{"compound": "alpha-quartz silica", "system": "C–F defect pair (C_Si–F_O), charge +1, C1 symmetry, local vibrational mode: the highest of 4", "method": "RPBE at r²SCAN's lattice", "remark": "its lab check passed, but had no case like this", "harm. freq. [cm-1]": 1480}
{"compound": "monoclinic InGaZnO4 (IGZO)", "space_group": "P2/m, no. 10", "system": "Al–O defect pair (Al_Zn–O_i), Ga and Zn ordered in rows, charge +1, C1 symmetry, local vibrational mode: the 2nd highest of 4, an asymmetric Ga-O-Al stretch", "method": "DFT (r2SCAN)", "remark": "its lab check passed, but had no case like this; may lie within the host's longitudinal optical band", "harm. freq. [cm-1]": 732, "¹⁸O-labelled mode wavenumber in the harmonic approximation (label replacing the ¹⁶O of the defect) [cm-1]": 724, "harmonic LVM frequency with one ¹⁶O located 1.82 Å from the defect Al replaced by ¹⁸O [cm-1]": 726}